Computed values

## Ge2 Y3 (P4/mbm, No. 127), (100) surface plane, 3.8 Å film
GAM results
remark: doubtful: it includes the strain energy of another functional's geometry
surface energy γ: 1.44 J m-2

## Mo1 Si2 (Pnma, No. 62), (001) surface plane, 12.5 Å film
LDA results
density of electronic states g(E) within roughly 0.2 eV on either side of the Fermi level: 0.217 states/eV per atom

## Au1 Pt3 Sb8 (R-3, No. 148), (0001) surface plane, 11.3 Å film
r2SCAN+SOC results
remark: doubtful: it includes the strain energy of another functional's geometry
surface energy γ: 1.17 J m-2

## N1 V2 Zn1 (R-3m, No. 166), neutral nitrogen vacancy defect, 28-atom cell
r2SCAN results
average displacement of first-nearest-neighbor atoms away from the defect site: -0.084 Å
largest displacement of a host atom: 0.093 Å

## Ba3Ge4 (Immm), (010) surface, 5.0 Å film
PBEsol results
computed bandgap: 0.00 eV

## Al1 N1 Zr3 (Cmcm, No. 63)
AM05 results
remark: doubtful: it includes the strain energy of another functional's geometry
formation energy per atom: -1.04 eV atom⁻¹

## AgInS2 (Pna21), (100) surface, 10.5 Å film
HSE06 results
conduction band minimum below the vacuum level: 4.47 eV

## Ca2 Cu2 Ga1, film with its surfaces parallel to the (100) planes, about 8 Å thick, with Ba for the outermost Ca
PBEsol results
density of electronic states g(E) within roughly 0.2 eV on either side of the Fermi level: 0.685 states/eV per atom

## Cs2PoCl2Br4 (I4/mmm), (101) surface, 18.8 Å film
r2SCAN+SOC results
computed bandgap: 2.28 eV

## C3 O1 Sc8 (R-3m, No. 166), neutral scandium vacancy defect (next to 2 C and 1 O), 48-atom cell, from the pure elements
r2SCAN results
defect formation enthalpy ΔH_f: 3.17 eV

## ordered Sc2S0.5Se2.5 (C2/m, No. 12), selenium-site bromine (site 1 of 3), 1 in 15
r2SCAN+SOC results
density of electronic states g(E) within roughly 0.4 eV on either side of the Fermi level: 0.083 states/eV per atom

## Ba1 Pt1 Zn1 (P6_3/mmc, No. 194), neutral barium vacancy defect (site 2 of 2), 36-atom cell
PBEsol results
density of electronic states g(E) within roughly 0.4 eV on either side of the Fermi level: 0.350 states/eV per atom

## Au1 C1 Mn2 (R-3m, No. 166), (11-20) surface plane, 4.3 Å film
HSE03 results
density of electronic states g(E) within roughly 0.2 eV on either side of the Fermi level: 0.240 states/eV per atom
spin polarisation near the Fermi level: -21.20 %
maximum local spin moment: 3.399 μ_B

## CuGaSTe (Cc), (010) surface, 4.0 Å film
r2SCAN results
computed direct gap E_g,dir: 2.098 eV

## B12 Ca1 Sn1 (Fm-3m, No. 225), boron-site carbon, 1 in 48
r2SCAN results
a-axis lattice constant: 8.322 Å
average of the 5 shortest interatomic distances from the doping site: 1.677 Å
volumetric strain based on volume per atom: -0.393 %

## Al2 Ga1 Zr1 (P4/mmm, No. 123), zirconium-site hafnium, 1 in 8
r2SCAN results
density of electronic states g(E) within roughly 0.4 eV on either side of the Fermi level: 0.416 states/eV per atom

## Ag1 Al3 Ge2 La3 (P31m, No. 157), neutral antisite silver on the aluminum sublattice, 27-atom cell, from the pure elements
r2SCAN results
defect formation enthalpy ΔH_f: 0.10 eV

## MgSc2MnO6 (R-3), (11-20) surface, 10.5 Å film
HSEsol results
ionization potential (IP): 6.97 eV

## In2 Mg1 Rh3 (P4/mmm, No. 123), (110) surface plane, 9.0 Å film
TM results
density of electronic states g(E) within roughly 0.2 eV on either side of the Fermi level: 0.598 states/eV per atom

## Fe3 Mn1 Se4 (P-42m, No. 111)
r2SCAN results
remark: doubtful: the average over energy may be far from the value at the Fermi level itself, and can even change the other way
density of electronic states g(E) within roughly 0.4 eV on either side of the Fermi level: 0.495 states/eV per atom
spin polarisation near the Fermi level: 11.30 %

## Fe1 Pt1 Sb2 Zr2 (I-42d, No. 122)
r2SCAN results
a-axis lattice constant: 6.256 Å
unit cell dimension c: 12.38 Å

## ordered InTe0.4Se0.2S0.4 (R-3m, No. 166), (11-20) surface plane, 4.1 Å film
r2SCAN results
average nearest-neighbor distance: 2.708 Å
film thickness (nucleus to nucleus): 3.005 Å
smallest interatomic separation: 2.521 Å

## Ta7Nb (I4/mmm), (100) surface, 4.6 Å film
vdW-DF2 results
density of electronic states g(E) within roughly 0.2 eV on either side of the Fermi level: 1.427 states/eV per atom

## As2 Rh1 Sc6 (P-62m, No. 189)
rev-vdW-DF2 results
density of electronic states g(E) within roughly 0.2 eV on either side of the Fermi level: 1.370 states/eV per atom